Computed values

Calculations on a Ni atom (bonded to 6 C, and to Si and Co of the surface) of intact adsorbed NiCp2 on (111)-oriented CoSi2 with a bare surface ending in the atomic planes Si, Co, Si (areal coverage of 0.91 per square nanometer) with RPBE ΔSCF on r2SCAN+rVV10 geometries (remark: not checked against measurements; partly dissociated, with a bond stretched by over 18%; less sure for a transition metal in a compound) yield a Ni 2p3/2 BE shift from Ni with 4 bonded C neighbors in Ni(CO)4 vapor (WF of the adsorbate-free surface added) of -3.70 eV.
With RPBE ΔSCF on r2SCAN+rVV10 geometries, we obtain for a surface Ni atom (bonded to H and 5 Si, and to Si of the adsorbate; 0.2 Å above the adsorbate-free surface's top heavy atom) beside intact adsorbed SiH3(NMe2) on pristine NiSi(010) in the Pnma setting with b as the smallest lattice parameter (areal coverage of 0.89 per square nanometer) (remark: its lab check passed, but had no case like this; the thin slab distorts; the surface is metastable, as it has a lower form) a ΔEB(Ni 2p3/2) relative to the substrate line of -0.42 eV.
Calculations on a Ni atom (in C3NiO3; bonded to 3 C, and to 3 Pt of the surface) of the adsorbed product of the step Ni(CO)4 → Ni(CO)3* + CO* on bare Pt(111) (coverage 0.94 per nm²) with PBEsol ΔSCF on r2SCAN+rVV10 geometries (remark: not checked against measurements; the program warned about the relaxation's electronic state; the product may have lower forms; less sure for a transition metal in a compound) yield a Ni 2p3/2 BE shift from Ni with 4 bonded C neighbors in Ni(CO)4 vapor (WF of the adsorbate-free surface added) of -2.67 eV.
Calculations on a surface Ni atom (bonded to 9 Ni, and to Zn of the adsorbate; level with the adsorbate-free surface's top heavy atom; one of 3 alike) beside the adsorbed product of the step ZnEt2 → ZnEt* + Et* on bare (111)-oriented nickel surface (areal coverage of 1.20 per square nanometer) with r2SCAN ΔSCF on r2SCAN+rVV10 geometries (remark: its lab check passed, but had no case like this; the product may have lower forms; about the mean of a spin-split line) yield a ΔEB(Ni 2p3/2) relative to the substrate line of -0.16 eV, an initial-state contribution to the Ni 2p3/2 core-level shift relative to the substrate peak of -0.36 eV and a Ni 2p3/2 final-state shift vs. the substrate line of 0.20 eV.